- BCl3 on the 2×1 Si(100) surface, each dimer half OH- and half H-terminated, with the OH ends all on one side of the row, non-dissociative adsorption, θ = 0.85 nm⁻²: r2SCAN+rVV10 (remark: at best metastable, as a reacted form is lower in r2SCAN+rVV10) adsorption-induced deformation energy of the surface 0.39 eV, adsorbate deformation energy 1.24 eV, adsorbate-slab interaction energy, excluding deformation energies -2.69 eV, non-local dispersion part of the adsorption energy -0.33 eV, ΔZPE of adsorption 0.03 eV, ω_max of the adsorbate (harmonic) 836 cm-1
- B2 RhBe, monocrystalline, zero surface specularity, mean over crystallographic orientations: PBEsol + a Boltzmann size-effect model (remark: not checked against measurements; its bulk resistivity comes from a calculation that missed its lab check) ρ(295 K) of a square wire, w = h = 5 nm 16.4 micro-ohm cm, ρ(295 K) of a square wire, w = h = 10 nm 11.1 micro-ohm cm, ρ(295 K) of a square wire, w = h = 20 nm 8.40 micro-ohm cm, ρ(295 K) of a square wire, w = h = 50 nm 6.86 micro-ohm cm